First-principles data

r2SCAN meta-GGA gives Mg substituting for Ni at the coincidence interface of NiAl(110) with O-terminated α-quartz SiO2(0001) (most stable site, one solute atom per 1.74 nm², matched at 15:8 surface cells, rotated by 30°, SiO2 strained by 2.9% and 0.8%) (remark: an idealized interface, with no sites tried inside the SiO2; the partner has distorted) a shortest Mg-O distance from the solute of 1.94 Å, a shortest Mg-Ni distance from the solute of 2.66 Å, a Bader charge of the Mg solute of 1.70 e and a Voronoi volume of the Mg solute of 15.4 Å³.